DFT results

| crystal | symmetry | case | functional | remark | E_surf [J/m^2] |
|---|---|---|---|---|---|
| HfZn(11-20) surface | #166 | - | r2SCAN | - | 1.90 |
| B5C2N5(100) surface | #51 | - | r2SCAN | - | 0.05 |
| Zn3Ge5Re4O6N10(10-11) surface | #160 | - | PBEsol | may be polar | 1.74 |
| Sc2NH2 | R-3m | (0001) surface | vdW-DF-cx | - | 0.15 |
| Ni13Pd2(02-1) surface | #2 | - | r2SCAN | - | 2.12 |
| Gd3ZnO(110) surface | #221 | - | r²SCAN+rVV10 | - | 1.25 |
| Hf2Zn2GeSi | I4mm | (001) surface | r2SCAN | - | 1.21 |
| LiCuAl2 | Fm-3m | (331) surface | r2SCAN | - | 0.82 |
| Cs3NaCu2Te2S(010) surface | #63 | - | r2SCAN | - | 0.10 |
| Co2Ir3(10-11) surface | #166 | - | r2SCAN | - | 2.48 |
| Ba2NbSi2(010) surface | #72 | - | r²SCAN+rVV10 | - | 0.49 |
| Al3AsS3(100) surface | #36 | - | r²SCAN+rVV10 | - | 0.76 |
| ZrPt8Si4(101) surface | #139 | - | r2SCAN | perhaps lowered by a distortion | 0.94 |
| MnFe4Ga | P-1 | (021) surface | r2SCAN | - | 2.04 |
| Ni7Si(211) surface | #225 | - | r2SCAN | - | 2.42 |
| CaO2 | Pa-3 | (511) surface | r²SCAN+rVV10 | may be polar | 1.07 |
| Li4Ta3Mo4Re3N16(211) surface | #38 | - | r2SCAN | may be polar | 2.16 |
| Ac3Mg3Ni2Zn(11-20) surface | #189 | another cut, no spin | PBEsol | - | 0.94 |
| Ti2CoPd5 | Pmmm | (100) surface | r2SCAN | - | 2.03 |
| Sr3IrO6 | P21/c | (112) surface | r2SCAN | - | 1.09 |
| Er6Cu2Al(103) surface | #71 | - | r2SCAN | - | 1.32 |
| MgAlSbSe(11-20) surface | #160 | - | r²SCAN+rVV10 | - | 0.67 |
| SnCl2(01-12) surface | #164 | - | r²SCAN+rVV10 | perhaps lowered by a distortion | 0.07 |
| Ca8Ni3Au5(001) surface | #35 | no spin | r2SCAN | - | 0.57 |
| Sn2O(100) surface | #72 | - | r2SCAN | - | 0.22 |
| SrPbS2 | R-3m | (10-11) surface | r²SCAN+rVV10 | - | 0.60 |
| BeNiAl4O8(10-12) surface | #186 | - | r²SCAN+U | - | 1.89 |
| CuSe2O6(100) surface | #9 | - | r²SCAN+U+rVV10 | may be polar | 0.40 |
| TaSe2(0001) surface | #190 | - | r²SCAN+rVV10 | - | 0.16 |
| BaNd2Ir2H12Te(001) surface | #12 | - | r2SCAN | - | 0.33 |
| BaSrSiO4 | P3 | (11-20) surface | r2SCAN | - | 0.82 |
| HfOSe | P213 | (211) surface | r2SCAN | - | 0.94 |